DFT results

Task: estimate the r2SCAN result for Y3C2Bi (space group P63/mmc).
Answer: unscreened Drude ħω_p 4.05 eV, minimum Drude plasma frequency over polarization directions 0.72 eV, first (lowest) plasmon energy 13.70 eV, absorptance averaged over the solar spectrum in the opaque limit 54 %, T_vis of a 10 nm film 36 % and bandwidth of hyperbolic dispersion 0.37 eV

Task: estimate the r2SCAN result for orthorhombic CmP3O9 (space group C2221, #20).
Answer: mh* along b 2.3 m₀ and hole effective mass along the a axis 13 m₀

Q: What does r2SCAN give for monoclinic Pd8Sb2P (space group C2/m, #12)?
A: The R at λ = 450 nm is 45 %, the R at λ = 550 nm is 50 %, the R at λ = 633 nm is 54 % and the R at λ = 650 nm is 54 %.

Q: What does r2SCAN+U+rVV10 give for Rb2MnHCl6 (space group I4/mmm)?
A: The me* is 2.00 m₀.

Task: estimate the r2SCAN result for orthorhombic titanium(IV) oxysulfate (TiO(SO4)) (space group Pnma, #62).
Answer: electron m* (∥ b) 0.44 m₀, conduction-band effective mass along c 33 m₀ and electron mass parallel to the a-axis 50 m₀

Task: estimate the r2SCAN+U result for triclinic SrCaNi(PO4)2 (space group P-1, #2).
Answer: E_above_hull 22 meV/atom and density 3.86 g/cm3

Task: estimate the r2SCAN+rVV10 result for orthorhombic TiO(IO3)2 (space group Cmc21, #36).
Answer: elastic constant C44 39.0 GPa, elastic constant C55 46.7 GPa and elastic constant C66 38.6 GPa

Task: estimate the r2SCAN+U result for monoclinic K2NiRh2O6 (space group C2/m, #12).
Answer: E_above_hull 14 meV/atom and density 4.99 g/cm3